DFT results

DFT (LDA) run on InVP2Br2 (P-6m2, #187), biaxially strained by +0.5% in the (0001) plane finished: DOS near E_F (about ±0.2 eV) = 0.579 states/eV per atom, E_strained − E_unstrained = 0.457 meV atom⁻¹, mean in-plane stress (negative in compression) = 0.655 GPa
PW91 run on Li4SrSe2Br2 (P4/mmm, #123) finished: hole conductivity effective mass (directional harmonic mean) = 0.859 m_0